Simulation summary

DFT-PBEsol predicts that EuLaPo₂ [P4/mmm] has a spin polarisation near the Fermi level of 49.80 %, a highest zone-centre vibration of the computed cell of 132.4 cm⁻¹ and a largest spin moment on one atom of 6.885 μB. BLYP predicts that InTiAl₂Sb₄ (indium titanium aluminum antimonide) [I4̄] has a spin polarisation near the Fermi level of 96.76 % and a largest spin moment on one atom of 0.825 μB.